With PBEsol on HSE06 geometries, we obtain for the La<sub>Zr</sub>-V<sub>O</sub> complex in monoclinic ZrO<sub>2</sub> (charge +2, spin 1/2, on the O site with 3 Zr at a mean 2.09 Å, about C1 symmetry, nucleus: Zr with 7 O at 2.04 to 2.62 Å, 2.62 Å from the atom with the most spin) (remark: the isotropic part lacks core polarization) an axial hyperfine parameter b of ⁹¹Zr (defined by A∥ = a + 2b) of -0.27 MHz.